r2SCAN on r2SCAN+rVV10 geometries run on Mo(110) surface with a 1/2 ML (2×1) oxygen overlayer in threefold sites, surface Mo atom (bonded to O and 10 Mo, and to F of the adsorbate; 1.1 Å below the adsorbate-free surface's top heavy atom; one of 4 alike) beside reacted XeF2 (split into Xe (with no bond to the surface) and 2 × F (on Mo)), θ = 0.89 nm⁻² (remark: other products may be lower) finished: Bader atomic charge q(Mo) in the electronic ground state = 0.52 e, q_Bader(Mo) with the core hole (hole charge included) = 0.08 e, initial-state ΔBE(Mo 3d5/2) range across like atoms (max − min) = 0.13 eV